Computed values

PET-OMat-S (machine-learned potential) predicts that orthorhombic K2TlBr3 [Immm] has a frequency of the lowest Γ-point optical mode (negative values denote imaginary frequencies) of 34.55 cm-1.